Q: What does rev-vdW-DF2 give for an ordered monolayer of the thiol C4H10S (R-SH → RS* + H*, R = butyl, H* on a surface anion) on bare GaN(10-10) surface (grafting density 4.06 molecules/nm², 2 per simulation cell) (remark: this kind of calculation missed its lab check; such changes were mostly too negative)?
A: The change in work function on coating (the step in the vacuum level, with no band bending) is -0.87 eV.

Q: What does optB88-vdW on rev-vdW-DF2 geometries give for an ordered monolayer of the alkyne C10H18 (R-C≡CH → RCC* + ½ H2, R = octyl) on bare Pt(111) (4.28 molecules per nm², 2 per cell) (remark: this kind of calculation missed its lab check; such changes were mostly too negative; noisy by about 0.05 eV)?
A: The change in work function on coating is -2.46 eV.

Q: What does optB88-vdW on rev-vdW-DF2 geometries give for an ordered monolayer of the amine C6H7N (R-NH2 → RNH2*, R = phenyl) on clean rutile GeO2(110) (grafting density 2.8 molecules/nm², 1 per simulation cell) (remark: this kind of calculation missed its lab check; sensitive to the slab's thickness; such changes were mostly too negative)?
A: The change in work function on coating (the step in the vacuum level, with no band bending) is -2.33 eV.

Task: estimate the r2SCAN+rVV10 on rev-vdW-DF2 geometries result for an ordered monolayer of the carboxylic acid C19H38O2 (R-COOH → RCOO* + ½ H2, R = octadecyl) on pristine Cu(110) (grafting density 3.72 molecules/nm², 1 per simulation cell) (remark: this kind of calculation missed its lab check; such changes were mostly too negative; a thicker slab binds a little more weakly).
Answer: change in work function on coating -0.28 eV

Task: estimate the BEEF-vdW on rev-vdW-DF2 geometries result for an ordered monolayer of the carboxylic acid C11H5F17O2 (R-COOH → RCOO* + ½ H2, R = 1H,1H,2H,2H-perfluorodecyl) on pristine Ir(111) (grafting density 2.62 molecules/nm², 1 per simulation cell) (remark: this kind of calculation missed its lab check; such changes were mostly too negative).
Answer: change in work function on coating -0.88 eV

Q: What does optB88-vdW on rev-vdW-DF2 geometries give for an ordered monolayer of the thiol C7H8S (R-SH → RS* + H*, R = benzyl, H* on a surface anion) on bare wurtzite ZnO(10-10) (2.39 molecules per nm², 2 per cell) (remark: this kind of calculation missed its lab check; such changes were mostly too negative)?
A: The change in work function on coating (the step in the vacuum level, with no band bending) is -1.03 eV.

Task: estimate the BEEF-vdW on rev-vdW-DF2 geometries result for an ordered monolayer of the phosphonic acid C11H25O3P (R-PO(OH)2 → RPO3H* + ½ H2, R = undecyl) on bare Ta(110) (5.21 molecules per nm², 2 per cell) (remark: this kind of calculation missed its lab check; such changes were mostly too negative).
Answer: change in work function on coating -2.72 eV

Task: estimate the r2SCAN+rVV10 on rev-vdW-DF2 geometries result for an ordered monolayer of the sulfonic acid C18H38O3S (R-SO3H → RSO3* + ½ H2, R = octadecyl) on bare W(110) (3.54 molecules per nm², 1 per cell) (remark: this kind of calculation missed its lab check; such changes were mostly too negative).
Answer: change in work function on coating -3.26 eV